Formula; Space group; System; Method; Remark; Computed band gap [eV]; experiment
ordered GaP0.5Sb0.5; I-42d; (110) facet, 8.2-Å-thick slab; r²SCAN+D3(BJ); -; 1.12; -
MgScNO; P4/mmm; -; HSE06 hybrid DFT; -; 2.00; -
BiCoRbCl6; P312; (11-20) facet, 6.7-Å-thick slab; r2SCAN meta-GGA; -; 1.98; -
MoGe2; P6222; -; TPSS; -; 0.00; MoGe2 (phase not stated): band gap = 0 eV (metallic, no gap)
Ir2Sc3Mg; -; (110) surface slab, ca. 9 Å thick, in the ordered crystal's own setting, outermost Ir sites occupied by Pt; HISS; -; 0.00; -
FeIrCaGe2; I-4m2; (100) facet, 6.1-Å-thick slab; PBEsol+DMFT; -; 0.00; -
GaZn2Ca3; P-3m1; -; BEEF-vdW; -; 0.00; -
ReMoTaSe6; Cm; isolated sheet, layer count 1; HSE06+D3; -; 1.52; -
Rb2TeO2F4; I4/m; (101) facet, 20.4-Å-thick slab; HSE06 hybrid DFT; -; 5.39; -
Ba4Mg3Ag; P4/mmm; -; r2SCAN meta-GGA; -; 0.00; -
inverse perovskite InSc3N; -; -; HSEsol; -; 0.00; -
NaGeP; P63mc; (11-20) facet, 7.2-Å-thick slab; r2SCAN meta-GGA; -; 0.68; -
CsInBr3; R-3; -; HSE06 hybrid DFT; -; 1.22; -
CoZrGe; P4/nmm; -; HSE06 hybrid DFT; -; 0.00; -
CaSb2O4; C2/m; -; HISS; -; 4.05; -
In2Hf4BN; P-3m1; (10-10) facet, 8.6-Å-thick slab; DFT (PBEsol); -; 0.00; -
Co2CdF6; P-31m; (10-10) facet, 4.5-Å-thick slab; PBEsol+DMFT; -; 4.57; -
InAg3Ga4S8; P4/m; -; DFT (PBEsol); doubtful: the gap is so narrow that the bands may be crossed or inverted; 0.05; -
ZnRu2O6; P42/mnm; (100) facet, 9.1-Å-thick slab; HSE12s; doubtful: the run may have ended in a false, metastable or unconverged electronic or spin state; 0.00; -
CrRbSe2; R3m; (11-20) facet, 7.6-Å-thick slab; BLYP; -; 0.18; -
MnV2Br6; C2/m; isolated sheet, 2 layers thick; HSE12; not the ground state; 4.28; -
CV2; -; (110) film, about 7 Å thick, with Mo for the outermost V; DFT (PBEsol); -; 0.00; -
Pt2Rh; I41/amd; -; HISS; -; 0.00; -
IrTiSr; P4/nmm; (100) facet, 10.7-Å-thick slab; DFT-LDA; -; 0.00; -
Mg3Te2Se; Immm; -; vdW-DF-cx; -; 0.59; -
Mg2Cd3S4Te; R3m; (11-20) surface, 8.3 Å film; r²SCAN+rVV10; -; 2.10; -
CuAuB2S4; P1; -; HSE06 hybrid DFT; -; 1.91; -
Zr8C3N2; C2/m; (110) facet, 5.6-Å-thick slab; HISS; -; 0.00; -
CsNaTe; P4/nmm; -; DFT (PBEsol); -; 2.02; -
Al2SrTe4; I422; (100) facet, 16.4-Å-thick slab; HSE06 hybrid DFT; -; 2.50; -
AgPd3Hf2; P4mm; (110) facet, 7.3-Å-thick slab; r²SCAN+SOC; -; 0.00; -
KNaC2; Pnma; -; HSE06 hybrid DFT; -; 5.49; -